DFT results

1. amorphous SiO2 with 4.1 OH/nm², tetrakis(ethylmethylamido)hafnium adsorbed on a full inhibitor layer of acetic acid (bound by AcOH + OH* → C2H3O2* + H2O; 3.4 per nm²), less one molecule per cell,, 1.45 nm² supercell, gas pressure 10 Pa: transition-state theory on r²SCAN+rVV10 (remark: not checked against measurements; one patch of a glass that a learned potential made; the slab has a lower form; with estimated vibrations) log10 of the equilibrium fractional coverage by the intact molecule at 250 °C, ignoring reactions -12.5
2. bare TiN(100), tricarbonyl(trimethylenemethane)ruthenium adsorbed on a full inhibitor layer of butanethiol (bound by BuSH → C4H9S* + ½ H2; 5.6 per nm²), less one molecule per cell,, 1.78 nm² cell, gas at 10 Pa: transition-state theory on rev-vdW-DF2//r²SCAN+rVV10 (remark: not checked against measurements; the reference layer relaxed to a lower form; with estimated vibrations) log10 of the equilibrium fractional coverage by the intact molecule at 250 °C, ignoring reactions -10.8
3. Ru(0001) (clean surface), RuO4 adsorbed on a full inhibitor layer of benzenethiol (bound by PhSH → C6H5* + S* + ½ H2; 1.9 per nm²), 1.57 nm² supercell, gas pressure 10 Pa: transition-state theory on rev-vdW-DF2//r²SCAN+rVV10 (remark: not checked against measurements; the inhibitors move aside, over an unknown barrier; with estimated vibrations) log10 of the equilibrium fractional coverage by the intact molecule at 250 °C, ignoring reactions 0.0
4. amorphous Al2O3 with 7.2 OH/nm², isopropoxodimethylaluminium adsorbed on a full inhibitor layer of (dimethylamino)trimethylsilane (bound by SiMe3(NMe2) + H* → SiC3H9* + C2H7N; 2.7 per nm²), 1.11 nm² supercell, gas pressure 10 Pa: transition-state theory on optB88-vdW//r²SCAN+rVV10 (remark: not checked against measurements; one patch of a glass that a learned potential made; the slab has a lower form; with estimated vibrations) log10 of the equilibrium fractional coverage by the intact molecule at 250 °C, ignoring reactions -6.3
5. W(110) (clean surface), methoxo(methyl)bis(methylcyclopentadienyl)hafnium adsorbed on a full inhibitor layer of butanal (bound by butanal → C4H7O* + ½ H2; 4.0 per nm²), less one molecule per cell,, 1.48 nm² supercell, gas pressure 10 Pa: transition-state theory on rev-vdW-DF2//r²SCAN+rVV10 (remark: not checked against measurements; with estimated vibrations) log10 of the equilibrium fractional coverage by the intact molecule at 250 °C, ignoring reactions -6.6
6. a-Si3N4 slab terminated by NH2 (4.3 nm⁻²) and NH (4.3 nm⁻²), bis(ethylcyclopentadienyl)ruthenium adsorbed on a full inhibitor layer of HCOOH (bound by HCOOH + NH2* → CHO2* + NH3; 4.3 per nm²), less one molecule per cell,, 1.16 nm² supercell, gas pressure 10 Pa: transition-state theory on rev-vdW-DF2//r²SCAN+rVV10 (remark: not checked against measurements; crowded by its periodic images; one patch of a glass that a learned potential made; the slab has a lower form; with estimated vibrations) log10 of the equilibrium fractional coverage by the intact molecule at 250 °C, ignoring reactions -6.2
7. amorphous HfO2 with 6.7 OH/nm², bis(cyclopentadienyl)dimethylhafnium adsorbed on a full inhibitor layer of (dimethylamino)trimethylsilane (bound by SiMe3(NMe2) + H* → SiC3H9* + C2H7N; 2.5 per nm²), less one molecule per cell,, 1.19 nm² supercell, gas pressure 10 Pa: transition-state theory on r²SCAN+rVV10 (remark: not checked against measurements; one patch of a glass that a learned potential made; with estimated vibrations) log10 of the equilibrium fractional coverage by the intact molecule at 250 °C, ignoring reactions -4.7